formula	symmetry	system	theory	VBM depth below vacuum [eV]	measured
Ba5Sb4	Cmce	(001) slab, 18.0 Å film	r2SCAN+SOC	2.5	-
MgBeCd2Te4	Cm	(010) slab, 11.0 Å film	PBEsol	5.4	-
InSbS3	C2/m	ultrathin sheet, 1 layer	HSE06+D3	6.2	-
AgTaO3 (silver tantalate)	P4/mbm	(100) slab, 5.5 Å film	PBEsol	6.1	-
RhSbSe4	C2/m	ultrathin sheet, 2 layers	r2SCAN+D3(BJ)	5.8	-
TlNi3O6	C2/m	(010) slab, 8.4 Å film	HSE06	6.4	-
Pb3S2Te	C2/c	(010) slab, 19.5 Å film	r²SCAN	4.7	-
AgAs2	P21/c	(001) slab, 15.4 Å film	sX-LDA	5.2	-
Pt2STe3	C2/m	ultrathin sheet, 1 layer	LDA	4.8	-
K2SCl4Br2	I4/m	(101) slab, 22.7 Å film	MS1	6.2	-
CsKZn2As2	P-3m1	(11-20) slab, 4.2 Å film	HSE12	3.4	-
PbSn4S5	I4	(100) slab, 9.1 Å film	HSE06	5.0	-
Cd3Hg2STe4	R3m	(11-20) slab, 6.8 Å film	PBEsol	5.2	-
Al4AsSb3	P3m1	(11-20) slab, 8.5 Å film	EV93	4.8	-
CsTl2NbTe4	I-42m	(100) slab, 16.4 Å film	r²SCAN	5.4	-
LaSbO4 (lanthanum orthoantimonate)	C2/c	(001) slab, 6.1 Å film	HSE06	6.6	-
Ba2Se3	P-1	(001) surface, 19.5 Å film	r²SCAN	4.2	-
delafossite ScAgO2	R-3m	(11-20) slab, 8.0 Å film	r²SCAN	4.9	-
In2Te3 (indium(III) telluride)	R-3c	(10-11) slab, 12.2 Å film	PBEsol	4.9	-
Li4SrAs2	R-3m	(11-20) slab, 10.9 Å film	SCAN	4.0	-
CsBiSTe	R3m	(11-20) slab, 6.5 Å film	sX-LDA	5.1	-
orthorhombic beryllium silicon nitride	Pna21	(100) slab, 7.5 Å film	HSE06	6.5	-
Sn2S3 (tin sesquisulfide)	P21/m	ultrathin sheet, 1 layer	HSE06	6.1	Sn2S3 (Pnma): ionisation energy = 4.66 eV (single crystal, 300 K, XPS)
Sc2Ga3AlN6	Cmmm	(010) surface, 6.4 Å film	r²SCAN	3.8	-
MgZnSi2O6	C2/c	(110) surface, 12.9 Å film	r2SCAN-L	6.8	-
BaV2F12	P1	ultrathin sheet, 2 layers	HISS	12.5	-
Cs2RhF4Cl2	I4/mmm	(100) slab, 10.4 Å film	r²SCAN	6.6	-
Sc2S3	Fddd	(010) surface, 5.1 Å film	HSE06	6.3	-
GeSiO4	Cmmm	(010) slab, 12.3 Å film	LDA	8.1	-
Pb4Cd2Se5Te	P-3m1	(10-10) surface, 11.0 Å film	PBEsol	5.1	-
SnZnO2	P-1	(001) slab, 13.3 Å film	r²SCAN	5.4	-
BaAl2S4	P4/nbm	(100) surface, 15.3 Å film	HISS+SOC	7.3	-